First-principles data

At the r²SCAN level, ThMn12-type Be₁₂Ti shows a bulk modulus of 129 GPa. When Be12Ti (I4/mmm) is measured, the bulk modulus is 134 GPa (298 K, adiabatic).